Computed values

1. monoclinic LiSn(NH2)3 [P21/c, monoclinic]: r²SCAN+rVV10 effective electron mass at 19° to the ab-plane normal 0.44 m_0, me* along b 1.3 m_0, electron effective mass in a direction tilted 19 degrees from the a axis 2.3 m_0
2. double perovskite LiNd2OsO6: r2SCAN meta-GGA me* at 20° from [101] 2.2 m_0, me* along b 4.0 m_0, me* at 15° from [10−1] 5.2 m_0
3. monoclinic RuHBrCl6 [C2, monoclinic]: r²SCAN+rVV10 effective electron mass along c* 3.7 m_0, me* along b 36 m_0
4. monoclinic KTlAgCl6 [C2, monoclinic]: r²SCAN+rVV10 me* along b 5.3 m_0, effective electron mass at 8° to the ab-plane normal 26 m_0
5. Rb2CoBr4 [Pnma]: r²SCAN+U+rVV10 electron effective mass along [100] 14 m_0
6. C6H10INO2 [P-1]: r²SCAN+rVV10 me* at 13° from [110] 1.7 m_0, me* at 7° from [1−10] 11 m_0
7. RbZrCl5 [C2/c]: r²SCAN+rVV10 electron effective mass along the c axis 0.79 m_0, effective mass of electrons normal to the (100) plane 2.8 m_0, me* along b 5.7 m_0
8. Ca4NdO(BO3)3 [Cm]: r2SCAN meta-GGA electron effective mass along the c axis 0.53 m_0, me* along b 1.2 m_0, effective mass of electrons normal to the (100) plane 4.1 m_0
9. triclinic Sn2(SO4)3 [P-1, triclinic]: r2SCAN meta-GGA electron effective mass in a direction tilted 15 degrees from the c axis 1.6 m_0, effective mass of electrons at an angle of 15° to the normal of the (100) plane 3.1 m_0, electron effective mass at 8° from the b axis 6.3 m_0
10. triclinic C4H4O3N2 [P-1, triclinic]: r²SCAN+rVV10 me* at 7° from [01−1] 1.3 m_0, me* at 12° from [111] 3.1 m_0, effective mass of electrons at an angle of 12° to the normal of the (100) plane 11 m_0
11. monoclinic ordered Ta0.5Nb0.5S2 [Pm, monoclinic]: r²SCAN+rVV10 me* along b 1.2 m_0, electron effective mass in a direction tilted 6 degrees from the a axis 2.5 m_0, effective electron mass at 6° to the ab-plane normal 33 m_0
12. triclinic C30H22Co2N4O10 [P-1, triclinic]: r²SCAN+rVV10 electron effective mass at 7° from the b axis 15 m_0